First-principles data

formula, case, functional, work function [eV]
Sc2Ni6Si, "(0001) film, about 11 Å thick (on the ordered crystal's own axes), with Pt for the outermost Ni", rev-vdW-DF2, 5.05